## tetragonal NiCs2O2 (I4/mmm, #139)
HSE06 hybrid DFT results
calculated Eg: 4.21 eV

## orthorhombic VHf24Ge15 (Imm2, #44)
r2SCAN meta-GGA results
ρ_calc: 11.97 g/cm³
formation energy ΔEcp relative to the most competing phases: 53 meV atom⁻¹
cohesive energy of the solid: 6.08 eV per atom
DOS at the Fermi level: 0.60 per eV per atom